Simulation summary

compound & symmetry & functional & remark & E_f [eV atom⁻¹] \\
\hline
Al6 Nb1 Ti1 & C2/m, #12 & optB88-vdW & - & -0.4 \\
IrNiCu & P3m1 & DFT (PBEsol) & doubtful: it includes the strain energy of another functional's geometry & 0.1 \\
K1 O6 Sc1 Sn2 & P4/mmm, #123 & DFT (PBE) & - & -1.8 \\
Mg1 O2 Sn1 & P4mm, #99 & r2SCAN+D3(BJ) & - & -2.0 \\